## the aqueous cleavage of the Si-C bond of Si(OH)3-CH2OH (a cluster model of a low-k film, as made or after a plasma) by OH⁻, 3 further explicit waters, etchant at 1 mol/L, associative path
ωB97M-V/SMD//B3LYP-D4 results
remark: this method missed its lab check
electronic energy of the reactant complex relative to the isolated reactants: -88.7 kJ/mol
ΔE‡_el (separated reactants → TS1, Si-O bond formation): -42.8 kJ/mol
ΔE_elec of the intermediate (adduct) vs. separated reactants: -80.6 kJ/mol
electronic energy of the second transition state (Si–C bond breaking with hydrogen transfer) with respect to the isolated reactants: 25.5 kJ/mol
ΔE_elec of the product complex vs. separated reactants: -196.7 kJ/mol

## free-standing (011) slab of nonpolar orthorhombic (Pbcn) ZrO2 with 8 cation layers, indexing cell: 5.0 × 5.6 × 5.2 Å, adsorbates: none
LDA on r2SCAN+rVV10 geometries results
remark: not checked against measurements; the Pbcn crystal isn't quite a minimum; the film left that phase as it relaxed, and what it became depends on the search
surface excess energy per unit area relative to the parent crystal, averaged over both sides: 1.502 J/m2
E − E(bulk monoclinic P21/c): 648.5 meV per cation
absolute vacuum-level difference between the two surfaces: 0.01 eV

## O vacancy near the interface between monoclinic HfO2(001) and amorphous SiO2, HfO2 on top, 0.2 Å into the monoclinic HfO2 from interface 1, at a site bonded to 2 Hf + 1 Si
HSE06 hybrid DFT results
remark: one site in one model; this method missed its lab check
thermodynamic transition level ε(-1/-2) relative to the valence band maximum of amorphous SiO2: 6.12 eV
trap level (-1/-2) below EC of a-SiO2: 1.36 eV

## a free-standing (110) film of 16 cation layers cut from monoclinic (P21/c) HfO2, bare
r2SCAN+rVV10 results
remark: this method missed its lab check
percent change in the distance between cation planes 1 and 2 with respect to the bulk (counting inward from each surface and averaging the two): -16.3 %
percent change in the distance between cation planes 2 and 3 with respect to the bulk (counting inward from each surface and averaging the two): 7.0 %
percent change in the distance between cation planes 3 and 4 with respect to the bulk (counting inward from each surface and averaging the two): -4.3 %
percent change in the distance between cation planes 4 and 5 with respect to the bulk (counting inward from each surface and averaging the two): 1.4 %
percent change in the distance between cation planes 5 and 6 with respect to the bulk (counting inward from each surface and averaging the two): -0.9 %
percent change in the distance between cation planes 6 and 7 with respect to the bulk (counting inward from each surface and averaging the two): 0.3 %

## α-quartz O2Si, substitutional iron on the silicon site, charge -2, spin 2, about C2 symmetry, nucleus: Si with 4 O at 1.55 to 1.65 Å, 3.14 Å from the atom with the most spin, mean of 2 alike
DD-PBE0 on HSE06 geometries results
Voronoi spin population of the atom: 0.006 electrons

## beta-CSi, interstitial titanium, each chemical potential set to the energy per atom of the pure element
r2SCAN with HSE06 band edges results
remark: a lower state may be missing; an unsure finite-size correction; not checked against measurements
defect formation energy at mid-gap: 5.50 eV
favoured charge state with the Fermi energy at the middle of the band gap: 3 e

## amorphous In-Ga-O with In:Ga = 2:1, O atom (bonded to 3 In and 1 Ga; 2.99 Å from the defect) at an O vacancy (charge +2; the missing O was bonded to 2 In and 2 Ga; nearest metals Ga at 2.2 Å, In at 2.6 Å, In at 2.7 Å, Ga at 2.7 Å and Ga at 3.4 Å)
HSE06 on r2SCAN geometries results
remark: such values missed their lab check; a learned potential made the glass
¹⁷O C_Q: 1.51 MHz

## bare RuAl (110) substrate, I atom (bonded to 2 Ru and Al of the surface) of reacted TiI4 (split into I3Ti (on Al and Ru) and I (on Al and Ru)), θ = 1.00 nm⁻²
RPBE ΔSCF on r2SCAN+rVV10 geometries results
remark: not checked against measurements; other products may be lower
core-level I 3d5/2 binding-energy shift (relative to I bonded to Ti in gaseous titanium tetraiodide, after adding the adsorbate-free surface's work function): -1.80 eV